Calculations on the gas-phase reaction Hf(CH3O)(MeCp)2(CH3) + cyclo[OSiH2OSiH2OSiH2] → Hf(OSiH2OSiH2OSiH2OCH3)(MeCp)2(CH3) (second reactant: a molecular model of a siloxane ring of three Si; surface modeled: silica) with PW6B95-D3(BJ)//ωB97X-D3(BJ) (remark: not checked against measurements) yield an activation enthalpy at 298 K (from separated reactants, singlet path) of -12.3 kJ/mol.
Calculations on the protonolysis channel of the gas-phase TaBr5 + (CH3)3CNH2 reaction leading to Ta((CH3)3CNH)Br4 + HBr with ωB97M-V//ωB97X-D3(BJ) (remark: this method missed its lab check on activation energies) yield an activation enthalpy at 298 K (from separated reactants, singlet path) of 29.2 kJ/mol.